Computed values

1. Sc₂MgIr₄Ga [#123]: DFT (r2SCAN) (remark: metallic, and in good metals electrons carry most of the heat) electronic thermal conductivity by Wiedemann Franz at 300 K 120 W/(m K), bulk over shear modulus 2.13, longitudinal sound speed 4.88 km/s, transverse sound speed 2.63 km/s, mean sound speed 2.93 km/s, Debye temperature 351 K, minimum lattice thermal conductivity 0.91 W/(m K)
2. KBeScF6 [P21/m]: DFT (r2SCAN) hole mass (at 16° from c) 7.0 m_e, hole mass (along b) 9.8 m_e, hole mass (at 16° from the normal to the bc plane) 16 m_e
3. La₂MgGaN [#123]: DFT (r2SCAN) interband ε2 (0.5 eV) 37, interband ε2 (0.75 eV) 25, interband ε2 (1 eV) 25, interband ε2 (1.25 eV) 21, interband ε2 (1.5 eV) 16, interband ε2 (2 eV) 18
4. HfZrCSe [#186]: DFT (r2SCAN) colour CIELAB (L*) 72, colour CIELAB (a*) 4, colour CIELAB (b*) 11, colour CIELAB (C*) 11
5. Fe₅Ni [#123]: r2SCAN with spin–orbit coupling orbital moments (spins along c, Ni) 0.038 μB, orbital moments (spins along a, Ni) 0.043 μB
6. Mn₂VO₆ [#136]: hybrid DFT (HSE06) calculated least direct gap 1.69 eV
7. NaSrLaF₆ [#143]: DFT (r2SCAN) electron mass (along c) 19 m_e
8. Pt₁₁Ga₅ [#10]: DFT (r2SCAN) calculated band gap 0.00 eV
9. V₄MnRu [#123]: DFT (r2SCAN) mean Bader basin volume (V) 11.5 Å³, mean Bader basin volume (Mn) 14.6 Å³, mean Bader basin volume (Ru) 18.1 Å³
10. LaCoIrSi₂ [#119]: DFT (r2SCAN) (remark: metallic, and in good metals electrons carry most of the heat) bulk over shear modulus 1.46, longitudinal sound speed 5.48 km/s, transverse sound speed 3.28 km/s, mean sound speed 3.63 km/s, Debye temperature 421 K, minimum lattice thermal conductivity 1.0 W/(m K)
11. Zr₄NSe₅ [#12]: DFT (r2SCAN) mean interband ε2 from 800 to 2500 nm 6.1
12. Rb₃BiNp₂Se₆ [#12]: r2SCAN+rVV10 volume 32.0 Å³/atom
13. BiCr2GeO8 [Cmmm]: r2SCAN+U interband ε2 (3 eV) 2.7, interband ε2 (5 eV) 4.1
14. C₁₀H₈N₂O₅ [#46]: r2SCAN+rVV10 electron mass (along b) 2.0 m_e, electron mass (along a) 3.2 m_e
15. Cu₃P₄S₃I₃ [#62]: r2SCAN+rVV10 mean electron effective mass 2.50 m_e
16. CaIn4 [C2/m]: DFT (r2SCAN) absorption of a small sphere in water (400 to 700 nm) 9.5 μm²/μm³, absorption of a small sphere in water (700 to 1350 nm) 3.3 μm²/μm³
17. CuCl₂·2H₂O [#53]: r2SCAN+rVV10 net magnetic moment 0.00 μB/atom
18. LiPaNpO₆ [#163], recoil-free γ-ray resonance absorption by neptunium-237: DFT (r2SCAN) isomer shift against NpAl2 (Np) -62 mm/s
19. BaNiCuAl₅ [#44]: DFT (r2SCAN) reflectance (450 nm) 57 %, reflectance (550 nm) 56 %, reflectance (633 nm) 55 %, reflectance (650 nm) 54 %
20. Ta₄FeNi [#124]: DFT (r2SCAN) field gradient Vzz (Ni) 3.52 ×10²¹ V/m², field gradient's asymmetry (Ni) 0.00, quadrupole coupling size (Ni) 13.8 MHz, highest NQR line (Ni) 6.89 MHz
21. Nb₂Co₂InSb [#122]: GW (G₀W₀@r2SCAN) calculated least direct gap 0.91 eV, quasiparticle weight at valence top 0.74, quasiparticle weight at conduction bottom 0.74, calculated band gap with spin-orbit coupling 0.86 eV, calculated least direct gap with spin-orbit coupling 0.86 eV
22. ScHf4In5 [P4/mmm]: DFT (r2SCAN) states at Fermi level with spin-orbit coupling 0.54 per eV per atom
23. CeZr₂N₄ [#166]: DFT (r2SCAN) nearest neighbours (Zr–N) 2.11 Å, nearest neighbours (Ce–N) 2.39 Å
24. Mn₃GaC₂ [#194]: DFT (r2SCAN) permittivity at 633 nm (ε1) 7.5, permittivity at 633 nm (ε2) 26